{"formula": "amorphous In-Ga oxide (In:Ga = 1:1)", "case": "O atom (of those within 4 Å) whose 1s level changes most at an O vacancy (charge 0)", "xc": "r²SCAN with half a core hole", "remark": "such values missed their lab check; a learned potential made the glass; some sites may ionize in a larger cell; some sites aren't minima in HSE06; some sites include a lasting rearrangement of the glass", "normalized first moment of the O K-edge XAS (528 to 548 eV, 1 eV broadening, aligned to the measured ZnO peak), averaged across the 3 sites with bonds to 3 In and 1 Ga [eV]": 538.37, "normalized first moment of the O K-edge XAS (528 to 548 eV, 1 eV broadening, aligned to the measured ZnO peak), averaged across the 5 sites with bonds to 1 In and 2 Ga [eV]": 539.32, "O K-edge XANES onset energy shift with respect to the same atom in the defect-free host, 32-site average [eV]": -0.40, "minimum signed shift among 32 sites of the O K-edge NEXAFS onset from that of the same atom in the defect-free cell [eV]": -1.08, "maximum signed shift among 32 sites of the O K-edge NEXAFS onset from that of the same atom in the defect-free cell [eV]": 0.47, "SD (1σ) of the shift in O K-edge XANES onset energy over 32 sites [eV]": 0.33}
{"formula": "hydroxylated (101) face of α-cristobalite SiO2 with 4.9 OH nm⁻² present as single silanols", "case": "band of the O-H stretch of hydrogen-bonded OH bonded to Si (one mode per cell) at the reacting site after the step O-H* + Hf(MeCp)2Me(OMe) → O-Hf(MeCp)Me(OMe)* + MeCpH, 1.6 nm² supercell", "xc": "DFT (PBEsol)", "remark": "such values missed their lab check in r2SCAN+rVV10; the product may have lower forms", "harmonic normal-mode frequency [1/cm]": 2976}
{"formula": "Si-O hydrolysis of Si(OH)3-OSn(OH)3(aq) by H2O (Sn silicate cluster)", "case": "in neat water with 3 additional explicit waters, associative route", "xc": "PBE0-D3(BJ)/SMD//B3LYP-D4", "remark": "this method missed its lab check; the metal has fewer neighbors than in many solids, so may react far more easily than its film; the metal may hold too few waters; forms with a further bridge, which can be much lower, were left out", "activation free energy at 25 °C (largest rise from the reactants or any earlier minimum) [kJ mol⁻¹]": 65.1, "log10 of the per-bond transition state theory rate in s⁻¹ at 25 °C in pure H2O": 1.4}
{"formula": "WC-type NTa", "case": "vacancy-mediated vanadium diffusion on the Ta sublattice, path: the lowest for long-range travel within one plane", "xc": "DFT (PBEsol)", "remark": "not checked against measurements", "activation energy for migration [eV]": 3.48, "activation volume for migration (positive when the barrier increases with pressure) [Å^3]": 3.0, "rate of change of the diffusion barrier with equibiaxial tensile strain in the (001) plane [meV/%]": -149, "smallest signed change in migration barrier per unit tensile strain over all orientations, uniaxial stress along [100] [meV/%]": -113, "max. dE_m/dε over orientations (uniaxial stress ∥ [100], tensile ε > 0) [meV/%]": 68}
{"formula": "tetragonal MgSe2Zn", "sg": "P-4m2", "case": "In-on-Zn substitution (InZn), ordered alloy, chemical potentials referenced to the elemental phases", "xc": "r²SCAN+rVV10 with HSE06 band edges", "remark": "not checked against measurements", "defect formation enthalpy with the Fermi energy at midgap [eV]": 0.25, "preferred defect charge q with the electron chemical potential at mid-gap [e]": 1}
{"formula": "SiO2 on Si0.75Ge0.25(001) strained to Si", "case": "Ge vacancy (charge 0; 7.7 Å into the Si0.75Ge0.25 from the interface; nearest its centre are Ge at 2.0 Å, Si at 2.1 Å and Si at 2.1 Å) in a stack", "xc": "PBEsol on HSE06 geometries", "remark": "atoms' shifts narrowly missed their lab check; one small model of the interface; the alloy is an ordered stand-in", "change in initial-state Si 2p binding energy caused by the defect at one atom 3.7 Å from its centre [eV]": 0.24, "mean initial-state Si 2p core-electron binding energy shift (ΔCEBE) induced by the defect on 4 atoms lying 3.8 Å from its centre [eV]": -0.04, "mean initial-state Si 2p core-electron binding energy shift (ΔCEBE) induced by the defect on 4 atoms lying 3.9 Å from its centre [eV]": -0.07, "change in initial-state Ge 2p binding energy caused by the defect at one atom 4.4 Å from its centre [eV]": -0.04}
{"formula": "gaseous Ni(CO)3(OH2)", "case": "name: aquatricarbonylnickel", "xc": "CCSD(T)//ωB97X-D3(BJ)", "remark": "not checked against measurements", "electron affinity (vertical) [eV]": 0.27, "adiabatic EA with the anion optimized to a complex of weakly interacting fragments [eV]": 1.09, "vertical detachment energy (VDE) of the anion as a loosely bound fragment complex [eV]": 1.44}
{"formula": "Ge3≡Ge• dangling bond near the GeO2/Ge(110) interface", "case": "0.9 Å into the Ge from interface 1, total charge 0, reaction: Ge• + H2 → Ge-H + H", "xc": "HISS", "remark": "one path at one site in one model; may include a change elsewhere in the stack; not checked against measurements", "reaction energy from isolated reactants to isolated products [eV]": 1.33}
{"formula": "α-Al2O3 (0001) (hydroxylated, bridging OH: 15.3 nm⁻²)", "case": "Al atom (bonded to 3 H and N, and to O of the surface) of intact adsorbed AlH3(NEtMe2), at a coverage of 0.73/nm²", "xc": "r²SCAN on r²SCAN+rVV10 geometries", "ground-state QTAIM charge of Al [e]": 2.29, "Bader charge of Al with the core hole (hole charge included) [e]": 2.31, "adsorbate Bader electron gain in the core-hole state (overstates charge transfer)": 0.20}
{"formula": "bare Mo(110)", "case": "band of the bend of CH bonded to two C and two Mo (mixed with the bend of CH bonded to two C and Mo; C-C stretch of CH bonded to two C and Mo; the 3rd highest in wavenumber of 5 such; one mode per cell) at the reacting site after the step C5H5* → C5H4* + H* (earlier: Cp is adsorbed alone), 1.1 nm² cell", "xc": "rev-vdW-DF2", "remark": "not checked against measurements; the product may have lower forms", "surface-normal component of the infrared intensity per cell [km/mol]": 3.1}
{"formula": "the second transition state in the aqueous cleavage of the Si-N bond of Si(NH2)2(OH)-NHSiH3 (a cluster model of silicon nitride) by water", "case": "1 further explicit water, in pure water, associative path; at this point: H transfer", "xc": "ωB97M-V/SMD//B3LYP-D4", "Si–N(leaving group) Wiberg bond index": 0.49, "central Si atomic charge (IAO) [e]": 1.77, "net atomic charge of the leaving N from IAO population analysis [e]": -1.01}
{"formula": "cubic CoSi2", "sg": "Fm-3m", "case": "bound H–vacancy pair, with the vacancy on the Co site,", "xc": "r²SCAN+rVV10 on rescaled r²SCAN geometries", "remark": "not checked against measurements", "base-10 logarithm of the number of vacancies per host atom needed to bind half of the hydrogen atoms at 100 °C": -6.7, "base-10 logarithm of the number of vacancies per host atom needed to bind half of the hydrogen atoms at 400 °C": -4.0, "base-10 logarithm of the number of vacancies per host atom needed to bind half of the hydrogen atoms at 800 °C": -2.8}